Task: estimate the r2SCAN+rVV10 result for CsAsSeS5 (Pnma).
Answer: net spin moment 0.00 Bohr magnetons per atom

Task: estimate the r2SCAN meta-GGA result for Pd2AgHg (Amm2).
Answer: rigidity modulus 35 GPa and modulus of elasticity in tension 96 GPa

Q: What does HSE06 hybrid DFT give for ZnInAl2AsSe4 (P1)?
A: The calculated minimum direct band gap is 2.66 eV and the calculated E_g (with SOC) is 2.55 eV.

Task: estimate the BEEF-vdW result for SrNi4Sb2 (I4/mcm) (compare: mixture).
Answer: BEEF-vdW formation energy -0.343 eV atom⁻¹, standard deviation σ_BEEF of the formation energy E_f 0.108 eV atom⁻¹, spread in the energy relative to the mixture of competing phases 65 meV/atom and share of ensemble functionals that energetically favor it over the mixture of competing phases 50 %

Task: estimate the r2SCAN meta-GGA result for SrHfF6 (Fm-3m).
Answer: incompressibility 52 GPa

Task: estimate the r2SCAN+U result for Ag3NiF6 (P21/c).
Answer: formation energy per atom -1.56 eV atom⁻¹

Task: estimate the RPBE result for a Pd8AlGe2(123) slab (Immm).
Answer: energy of adsorption of CO (GGA-RPBE) -1.29 eV

Task: estimate the r2SCAN meta-GGA result for ordered Ni4Ga0.5Al0.5 (R-3m).
Answer: calculated band-gap energy 0.00 eV

Task: estimate the r2SCAN meta-GGA result for a Pt2Ge(0001) slab (P63/mmc).
Answer: workfunction 4.99 eV

Task: estimate the r2SCAN+rVV10 result for a neutral Cu monovacancy in CuIn3Se5 (Pm) (Cu-rich regime).
Answer: formation energy 0.31 eV

Task: estimate the r2SCAN meta-GGA result for CdAl3SiP5 (P21).
Answer: rigidity modulus 47 GPa and modulus of elasticity in tension 119 GPa

Task: estimate the HSE06+D3 result for PtCO3 (P21/m).
Answer: calculated minimum direct band gap 2.25 eV, calculated E_g (with SOC) 2.20 eV, density 6.98 g cm⁻³ and decomposition energy (negative if stable) 161 meV/atom